Computed values

SevenNet-0 (machine-learned potential) predicts that Ni2ZrGe (P63/mmc) (+2.4% biaxial strain in the (0001) plane) has a strain energy of 11.88 meV per atom and a ⟨σ_∥⟩ (tension positive) of 5.343 GPa.
MACE-MPA-0 (machine-learned potential) predicts that Ni2Fe3 (P4/mmm) (+1.6% uniaxial strain along [100], other dimensions held) has a strain energy of 2.671 meV per atom and a uniaxial stress σ (positive in tension) of 4.554 GPa.
SevenNet-l3i5 (machine-learned potential) predicts that La2Y3LuO9 (P3m1) (+1.6% biaxial strain in the (10-10) plane, other dimensions held) has a strain energy of 6.046 meV per atom and a ⟨σ_∥⟩ (tension positive) of 3.988 GPa.
PET-OMAD-S (machine-learned potential) predicts that Hf2CS MAX phase (-1% biaxial strain in the (0001) plane) has a strain energy of 3.058 meV per atom and a ⟨σ_∥⟩ (tension positive) of -3.435 GPa.
DFT (PBEsol) gives Zn2CdO3 (P3m1) (+0.75% biaxial strain in the (10-10) plane) a strain energy of 0.553 meV per atom and a ⟨σ_∥⟩ (tension positive) of 1.201 GPa.
MEAM (force field) predicts that B2 MnNi (+2% uniaxial strain along [001]) has a strain energy of -2.230 meV per atom and a uniaxial stress σ (positive in tension) of -3.353 GPa.
PET-OMat-S (machine-learned potential) gives Al3Ga3N5P (Pmm2) (-1.5% uniaxial strain along [010], other dimensions held) a strain energy of 2.358 meV per atom and a uniaxial stress σ (positive in tension) of -4.090 GPa.
PET-OMat-S (machine-learned potential) predicts that IrBiS (P213) (-3.6% uniaxial strain along [001]) has a strain energy of 17.66 meV per atom and a uniaxial stress σ (positive in tension) of -7.884 GPa.
WC predicts that ordered InBr0.8I0.2 (C2/m) (+2.4% shear strain between [001] and [010]) has a strain energy of 0.966 meV per atom and a shear stress component of 0.366 GPa.
PET-MAD-S 1.6 (machine-learned potential) predicts that Zr5Se4 (I4/m) (-2% uniaxial strain along [110]) has a strain energy of 3.130 meV per atom and a uniaxial stress σ (positive in tension) of -2.204 GPa.
DFT (PBEsol) predicts that AlCo5IrMo (Amm2) (-1% biaxial strain in the (100) plane) has a strain energy of 4.130 meV per atom and a ⟨σ_∥⟩ (tension positive) of -5.543 GPa.
SevenNet-0 (machine-learned potential) gives CuO (R3m) (+0.8% biaxial strain in the (0001) plane) a strain energy of 0.554 meV per atom and a ⟨σ_∥⟩ (tension positive) of 0.965 GPa.